r2SCAN meta-GGA gives rhombohedral BaRuF₆ in R3̄m a size of the Ru NMR quadrupolar coupling C_Q of 275 MHz, a highest pure quadrupole resonance frequency of ruthenium of 79.3 MHz, an EFG tensor eigenvalue V_zz for F of 13.5 ×10²¹ V/m² and an EFG asymmetry (F) of 0.12.

r2SCAN meta-GGA gives monoclinic MnPt₈Zn₂ in C2/m a size of the Zn NMR quadrupolar coupling C_Q of 6.84 MHz and a highest pure quadrupole resonance frequency of zinc of 2.05 MHz.